Computed values

amorphous InGaZnO4, O atom (bonded to 4 Zn; 3.91 Å from the defect) at interstitial H (charge -1; as a hydroxyl; nearest metals Ga at 2.4 Å, Zn at 2.6 Å, In at 2.8 Å, Ga at 3.1 Å and Zn at 3.3 Å) by LAK on r²SCAN geometries (remark: such values missed their lab check; a learned potential made the glass; metals trap two of the electrons, and in HSE06 such forms are almost never as stable as charge +1; includes a lasting rearrangement of the glass) → C_Q (e²qQ/h) of ¹⁷O -1.67 MHz